DFT results

In the lab, ZrN (Fm-3m) shows a formation enthalpy of -366 kJ/mol (cubic). RPA@PBEsol predicts that rock-salt zirconium(III) nitride (remark: doubtful: it includes the strain energy of another functional's geometry) has a formation energy per atom of -1.83 eV per atom.
PET-MAD-S 1.6 (machine-learned potential) predicts that Cd₃Hg₂S₄Se in Imm2 has a formation energy per atom of -0.47 eV per atom.
r2SCAN predicts that BaMoPO₆ in P312 has a formation energy per atom of -2.46 eV per atom.
PBEsol predicts that CrRu₂ZnN in P4/mmm has a formation energy per atom of -0.07 eV per atom.
PBEsol gives RuAuF₆ in R3̄ a formation energy per atom of -1.37 eV per atom.
r2SCAN predicts that Ru₄IrNi in P3m1 has a formation energy per atom of 0.05 eV per atom.
r2SCAN predicts that Ca₂Co₃PdGe₂P₂ in C2 has a formation energy per atom of -0.69 eV per atom.
r2SCAN predicts that In3GaTe4 in Pmmm has a formation energy per atom of -0.34 eV per atom.